F₄O₂Rb₂Te (space group C2/m, monoclinic), (110) slab, 10.4 Å thick
functional: r2SCAN+D4
ionization energy: 5.9 eV

S₅SeSr₆ (space group C2/m, monoclinic), (010) slab, 12.7 Å thick
functional: GGA-PBEsol
ionization energy: 4.1 eV

Na2LiPSe4 (space group I-4), (100) surface, 10.7 Å film
functional: r²SCAN
ionization energy: 5.7 eV

Li₂O₃Zr (space group Cmmm, orthorhombic), (100) slab, 10.5 Å thick
functional: GGA-PBEsol
ionization energy: 5.0 eV

AsClTe (space group P6₃mc, hexagonal), two-dimensional crystal, 2 ML
functional: DFT-LDA
remark: doubtful
ionization energy: 7.2 eV

CdSnTe₄Zn₂ (space group I4̄, tetragonal), (100) slab, 16.3 Å thick
functional: r²SCAN
ionization energy: 5.3 eV

In₅N₃P₂ (space group R3m, rhombohedral), (112̄0) slab, 7.5 Å thick
functional: HSE
ionization energy: 5.6 eV

Pb₄Se₂SnTe₃ (space group I4mm, tetragonal), (100) slab, 8.9 Å thick
functional: HSE
ionization energy: 4.8 eV

Br₃CsIn (space group R3̄, rhombohedral), (101̄0) slab, 9.4 Å thick
functional: HSE
ionization energy: 5.9 eV

CN₂Na₂ (space group C2/m, monoclinic), (010) slab, 9.9 Å thick
functional: N12
ionization energy: 4.1 eV

CuCd2GaS4 (space group Cm), (010) surface, 5.8 Å film
functional: HSE
ionization energy: 5.7 eV

SeSi₂, two-dimensional crystal
functional: HSE
ionization energy: 5.2 eV

Na₂O₆TeTi (space group R3̄, rhombohedral), (112̄0) slab, 5.4 Å thick
functional: DFT-LDA
ionization energy: 6.2 eV

AsSbTe₃ (space group C2/m, monoclinic), two-dimensional crystal, 2 ML
functional: optB86b-vdW
ionization energy: 4.8 eV

Al₂InN₄Sc (space group C2/m, monoclinic), (010) slab, 6.1 Å thick
functional: HSE
ionization energy: 4.8 eV

In₅P₄Sb (space group Cm, monoclinic), (010) slab, 4.2 Å thick
functional: r²SCAN
ionization energy: 5.5 eV

BC₃K₂N₃ (space group Fdd2, orthorhombic), (010) slab, 13.3 Å thick
functional: HLE17
ionization energy: 4.9 eV

La5PAs4 (space group Immm), (010) surface, 9.1 Å film
functional: HSE
remark: doubtful: this k-mesh is coarse for a metal
ionization energy: 3.9 eV

1T-S₂Ti (space group P3̄m1, trigonal), two-dimensional crystal, 2 ML
functional: r2SCAN+D3(BJ)
ionization energy: 6.1 eV

CaZnSn (space group Pnma), (001) surface, 4.0 Å film
functional: HSEsol
ionization energy: 3.1 eV

Ag₂B₂SSe₃ (space group C2, monoclinic), (100) slab, 9.0 Å thick
functional: HSE
ionization energy: 6.3 eV

AgGaMg₂S₄ (space group I4̄2m, tetragonal), (100) slab, 5.7 Å thick
functional: HSE
ionization energy: 6.8 eV

BaCdOPo (space group P6₃mc, hexagonal), (112̄0) slab, 11.1 Å thick
functional: GGA-PBEsol
ionization energy: 4.5 eV

CMgN₂ (space group Pnma, orthorhombic), (010) slab, 6.5 Å thick
functional: r²SCAN
ionization energy: 6.0 eV

CdCl₆CrTl (space group P312, trigonal), (112̄0) slab, 9.7 Å thick
functional: r²SCAN
ionization energy: 7.2 eV

RbSb (space group P2₁2₁2₁, orthorhombic), (100) slab, 10.8 Å thick
functional: HISS
ionization energy: 3.2 eV

KLiMnCl6 (space group P312), (11-20) surface, 12.5 Å film
functional: GGA-PBEsol
ionization energy: 6.9 eV

Cl₃CsGa (space group P1̄, triclinic), (010) slab, 13.3 Å thick
functional: PBEsol+D3(BJ)
ionization energy: 5.9 eV

CdPbSnTe₃ (space group Imm2, orthorhombic), (010) slab, 12.6 Å thick
functional: r²SCAN
ionization energy: 4.3 eV

O₆SnTa₂ (space group C2/m, monoclinic), (110) slab, 14.1 Å thick
functional: GGA-PBEsol
ionization energy: 5.5 eV

Ba2Si (space group Pnma), (001) surface, 10.0 Å film
functional: GGA-PBEsol
ionization energy: 2.1 eV

In₆S₂Se₃Te (space group Cm, monoclinic), two-dimensional crystal, 2 ML
functional: HSE06+D3(BJ)
remark: doubtful
ionization energy: 6.0 eV